DFT results

InAlO$_3$ (No. 161), ε$_{biax}$ = -2% in the (10$\bar{1}$0) plane by QSGW → theoretical band gap 5.51 eV
carborundum (No. 156) by DFT (r2SCAN) → theoretical band gap 2.11 eV; vs measured: SiC (hexagonal, P63mc): band gap = 3.26 eV
zinc telluride by hybrid DFT (HSE06) → theoretical band gap 2.15 eV; vs measured: band gap = 2.25 eV (zinc blende)
Ta$_2$Mn$_3$Al (No. 123), ε$_{biax}$ = -3.6% in the (110) plane by rMS-RPBEl → theoretical band gap 0.00 eV
W$_2$ReSSe$_5$ (No. 8), (001) in-plane biaxial strain of +3%, no out-of-plane cell relaxation by r2SCAN+D3(BJ) → theoretical band gap 0.00 eV
Mg2HfPb (P4/mmm), +2.25% shear strain between [100] and [001] by HISS → theoretical band gap 0.00 eV
TaNi$_4$Al$_5$ (No. 123), (001) in-plane biaxial strain of +1.5%, no out-of-plane cell relaxation by hybrid DFT (HSE06) → theoretical band gap 0.00 eV
HgPbSSe (No. 10) by HSE03 → theoretical band gap 1.51 eV
V$_2$CrFe (No. 225), +4.5% shear deformation between [110] and [001] by BEEF-vdW → theoretical band gap 0.00 eV
VRu$_7$ (No. 225) by PBEsol+DMFT → theoretical band gap 0.00 eV
C4H10Br2CuN10 (P-1), at 2 GPa by HSE06+D3(BJ) → theoretical band gap 3.03 eV
Cd$_5$Zn$_2$Se$_3$Te$_4$ (No. 160), +1.12% shear deformation between [1$\bar{1}$00] and [11$\bar{2}$0] by DFT (r2SCAN) → theoretical band gap 0.61 eV
HfZr$_2$TiN$_4$ (No. 69) by HSEsol → theoretical band gap 0.00 eV
BaLa$_5$Se$_8$ (No. 82), fixed BaLa$_5$S$_8$ cell by DFT (PBEsol) → theoretical band gap 0.00 eV
TiNi2Si3 (R3m) by DFT (LDA) → theoretical band gap 0.00 eV
NbSe (P4/nmm) by DFT (LDA) (remark: doubtful: it relaxed to a cell whose proportions differ from the given one's by over 8%) → theoretical band gap 0.00 eV
Mg$_2$Ni$_3$Si (No. 166), -3% [0001] uniaxial strain by hybrid DFT (HSE06) → theoretical band gap 0.00 eV
MgNi$_2$O$_4$ (No. 227) by HSEsol → theoretical band gap 0.00 eV
In$_3$Ga$_4$Sb$_3$As$_4$ (No. 160), ε$_{biax}$ = -1% in the (10$\bar{1}$0) plane by DFT (PBEsol) → theoretical band gap 0.00 eV
HfZrLiCuSn$_4$ (No. 25) by r2SCAN-L → theoretical band gap 0.00 eV
In$_3$GaAl$_2$Sb$_6$ (No. 8), ordered, space group Cm, 50% unlike pairs by GW (G0W0@HSE06) → theoretical band gap 0.84 eV
As$_2$Sb$_2$STe$_5$, free-standing 2D crystal by DFT (PBEsol) → theoretical band gap 0.37 eV
AgLiIn2Te4 (Aem2) by DFT (LDA) → theoretical band gap 0.00 eV
Mg$_3$Cd$_2$ZnTe$_6$ (No. 115), +0.5% [001] uniaxial strain by DFT (r2SCAN) → theoretical band gap 2.00 eV